{"formula": "Y2MgO4", "sg": "Fd-3m, #227", "xc": "r2SCAN meta-GGA", "density [g/cm³]": 4.407, "mean distance to the nearest neighbour [Å]": 2.150, "lattice constant a [Å]": 9.292, "mean distance from Mg to its 4 nearest neighbours [Å]": 2.101}
{"formula": "AgVSi2", "sg": "P4/mmm, #123", "xc": "DFT (PBEsol)", "volume [Å³/atom]": 14.3}